Simulation summary

Q: What does r2SCAN give for an O atom (bonded to 1 In and 2 Ga; 3.68 Å from the defect) at an O vacancy (charge +2; the missing O was bonded to 1 In and 2 Zn; nearest metals Zn at 1.9 Å, Zn at 2.3 Å, In at 2.4 Å, Zn at 3.3 Å and In at 3.3 Å) in a-InGaZnO4 cooled at a rate of 270 × 10¹² K/s (remark: not checked against measurements; a learned potential made the glass; without the cell's charged background, about 0.2 eV higher per unit of positive charge; with the core hole its sign may differ)?
A: The initial-state O 1s binding-energy shift (relative to its element's mean in the defect-free film) is 0.46 eV and the initial-state O 1s binding-energy shift (relative to the same atom without the defect) is 0.19 eV.

Task: estimate the r²SCAN on r²SCAN+rVV10 geometries result for a surface Zr atom (bonded to 6 O, and to O of the adsorbate; 1.8 Å below the adsorbate-free surface's top heavy atom) beside reacted acetylacetone (enol) (split into C5H7O2 (on Zr) and H (on O)) on hydroxylated monoclinic ZrO2(-111), with 4.5 bridging OH per nm² (coverage 0.75 per nm²) (remark: other products may be lower).
Answer: Bader charge of Zr (ground state) 2.65 e and Bader charge of Zr (with the core hole, counting its charge) 2.69 e

Task: estimate the r²SCAN on r²SCAN+rVV10 geometries result for a Mo atom (in CHCl3MoO2; bonded to 2 O and 3 Cl, and to O of the surface) of the adsorbed product of the step O-MoCl4* + HCOOH → O-MoCl3(O2CH)* + HCl (earlier: MoCl5 binds at O-H and loses Cl as HCl) on (101)-oriented α-cristobalite SiO2 with a single-silanol surface concentration of 4.9 × 10¹⁴ cm⁻² (coverage 0.61 per nm²) (remark: the product may have lower forms).
Answer: Bader charge of Mo (ground state) 2.31 e and local spin moment of Mo (ground state) 0.82 μB